When Cu at the Σ3 (112)[1-10] symmetric tilt grain boundary in bcc Mo (one solute atom per 0.73 nm²) is calculated with RPBE (remark: only its sign in r2SCAN was checked against measurements), the Rice-Wang change in work of separation per solute atom, solute at its most stable site on either fracture surface (negative if embrittling) is -0.91 eV.
We ran r2SCAN+rVV10 on a 3-atom Rh cluster on β-Si3N4(10-10) with 4.5 NH2 and 4.5 NH per nm² (unreacted adsorbed state) (remark: this method missed its lab check; may include a change of the surface itself; the program warned about an electronic state; the flat form isn't level) and found that its energy of the heaped or upright form less the flat-lying form is 0.06 eV.
When an O atom (in C7H5CoO2; bonded to C) of reacted CoCp(CO)2 (inserted into a surface Si-Si bond) on F-terminated Si(100)-(2×1) (one F per dimer atom) (surface coverage 0.85 nm⁻²) is calculated with HSE06 ΔSCF on r2SCAN+rVV10 geometries (remark: its lab check passed, but had no case like this; other products may be lower), the O 1s core-electron binding energy (CEBE) from the adsorbate-free substrate's vacuum level on a scale anchored to one measured line is 538.85 eV.
We ran HSE06 on r2SCAN+rVV10 geometries on wurtzite Ga0.75Sc0.25N with O on 12.5% of the anion sites and compensating vacancies on 4.17% of the cation sites (stress-free, one quasi-random Ga34Sc12N42O6 cell, lowest unconstrained path found for polarization reversal in 48 formula units) and found that its theoretical energy gap (at the transition state) is 3.41 eV.
We ran LDA on Ce-doped tetragonal HfO2 (P42/nmc) with 6.25% of the cation sites substituted (lattice-matched to the polar phase's (111) plane under -3% biaxial strain, own minimum-energy orientation, cation disorder from a single Hf30Ce2O64 SQS) (remark: the same calculation in r2SCAN+rVV10 missed its lab check; the tetragonal cell is distorted, and is tetragonal only on average) and found that its average low-frequency dielectric constant at constant strain is 20.0, its static permittivity normal to the film at fixed strain, with its fourfold axis at about 55° to the film's normal is 17.0, its smallest principal static relative permittivity, strain-clamped is 16.4, its middle eigenvalue of the static dielectric tensor at fixed strain is 19.0 and its highest principal component of the static clamped-strain permittivity is 24.7.
We ran ωB97X-D3(BJ) on gaseous GaCl2(NEt2) (name: dichloro(diethylamido)gallium) and found that its zero-point vibrational energy (ZPVE) is 3.886 eV.
When an O atom (neighbours Zn at 2.03 Å (which has 5 O), In at 2.15 Å (6 O), Zn at 2.17 Å (5 O), In at 2.20 Å (5 O); 2.46 Å from the defect) at interstitial H (charge 0; as H on metal; nearest metals Zn at 2.2 Å, In at 2.5 Å, In at 2.6 Å, In at 2.9 Å and Zn at 3.0 Å) in amorphous In-Zn oxide (In:Zn = 1:2) is calculated with r2SCAN (remark: a learned potential made the glass; the structure isn't a minimum in HSE06; this form is never the stable one in HSE06), the spin-up minus spin-down s-electron count in the atomic PAW sphere is 0.002 electrons and the p-projected spin density integrated over the atomic PAW sphere is 0.072 electrons.
We ran G0W0 from r2SCAN + r2SCAN relaxation energies on Zn on C's site in 3C-SiC in F-43m (remark: an unsure finite-size correction; a charge may not be stable; not converged with the cell's size; not checked against measurements) and found that its ε(3+/4+) − E_v is 0.35 eV.
When an isolated neutral Zr–Hg atom pair (lowest state identified, atoms colliding head-on, vs. initial relative kinetic energy) is calculated with scalar-relativistic r2SCAN (remark: not checked against measurements), the minimum approach distance at an energy of 300 eV is 0.976 Å, the minimum approach distance at an energy of 1000 eV is 0.732 Å and the minimum approach distance at an energy of 3000 eV is 0.533 Å.
We ran LDA on AbA-BcB-AbA-CaC-AcA-stacked 5-layer WSe2 (stacking listed bottom to top, anions in uppercase) (remark: not checked against measurements) and found that its mean on-site electrostatic potential of layer 2 with respect to that of layer 1 (layers labeled from the bottom) is -49.4 mV, its mean on-site electrostatic potential of layer 3 with respect to that of layer 2 (layers labeled from the bottom) is 62.6 mV, its mean on-site electrostatic potential of layer 4 with respect to that of layer 3 (layers labeled from the bottom) is 64.6 mV and its mean on-site electrostatic potential of layer 5 with respect to that of layer 4 (layers labeled from the bottom) is -12.2 mV.
We ran transition-state theory on ωB97M-V//r2SCAN+rVV10 on the reaction Al(CH3)3(g) → Al(CH3)2* + CH3* (dissociative adsorption; Al(CH3)2 goes to the As atom and CH3 to the In atom) at two bonded surface atoms (bare In and bare As) on clean InAs(110) surface (cell cross-section 1.57 nm² parallel to the surface) (remark: r2SCAN+rVV10 missed its lab check on barriers) and found that its log10 of the number of barrier crossings per second per free site from the gas at 1 Torr, 550 °C is 4.4, its log10 of the number of barrier crossings per second per free site from the gas at 1 Torr, 700 °C is 3.8, its log10 of the rate coefficient in s⁻¹ for crossing the barrier out of the adsorbed state at 400 °C is 9.7, its log10 of the rate coefficient in s⁻¹ for crossing the barrier out of the adsorbed state at 550 °C is 10.3 and its log10 of the rate coefficient in s⁻¹ for crossing the barrier out of the adsorbed state at 700 °C is 10.7.
When an N dangling bond (backed by two Si) near the interface of Si3N4 on Si(001) (within non-crystalline Si3N4, 1.4 Å from interface no. 2) is calculated with HSE06 (remark: one site in one model; shallow levels aren't counted), the charge state of lowest formation energy over the whole Si band gap is -1 e.
We ran rev-vdW-DF2 on an OH adsorbate layer on Si-terminated IrSi(011), indexed with b < a < c (1.57 nm² of surface per periodic cell) and found that its work function at an adsorbate density of 5.7 nm⁻² is 4.96 eV and its average net Bader charge on each adsorbate at 5.7 nm^-2 is -0.78 e.
We ran ωB97M-V//ωB97X-D3(BJ) on the bimolecular gas-phase abstraction step SiH3 + HfF4 → SiH3F + HfF3 and found that its Eckart tunnelling factor κ at 100 °C for the highest TS is 1, its Eckart tunnelling factor κ at 200 °C for the highest TS is 1, its Eckart tunnelling factor κ at 300 °C for the highest TS is 1 and its Eckart tunnelling factor κ at 400 °C for the highest TS is 1.
When gaseous Al(OiPr) (name: isopropoxoaluminium) is calculated with ωB97M-V without VV10//ωB97X-D3(BJ), the μ_tot is 0.98 D.
We ran rev-vdW-DF2//PBE0-D3(BJ) on the gas-phase reaction CH3N(CH3)CH2CHCH2 → HN(CH3)2 + CH2CCH2 (remark: not checked against measurements) and found that its reaction enthalpy at 298 K is 109.0 kJ mol⁻¹.